DFT results

At the PET-OMat-S (machine-learned potential) level, ZrNbN2 in P-6m2 (+4.5% strain along the [11-20] axis, no transverse cell relaxation) shows a ΔE vs. the undeformed cell of 32.11 meV/atom and an applied uniaxial stress (σ > 0 for tension) of 18.68 GPa.